crystal  symmetry  method  magnetization M [μB per atom]
FeSbO4  I41md  r²SCAN+U  0.0
CaY4Sb4Te  I4/mmm, No. 139  PBEsol  0.0
Hf5Si3N  P63/mcm, No. 193  PBEsol  0.0
LaYO2  Pnma, No. 62  PBEsol  0.0
CsZr6Se8  P-3  r²SCAN  0.0
Hf15MoC16  Im-3m, No. 229  r²SCAN  0.0
K2LaTh5O11N  P21/m, No. 11  HSE06  0.0
Ti25N26  R-3m, No. 166  r²SCAN  0.0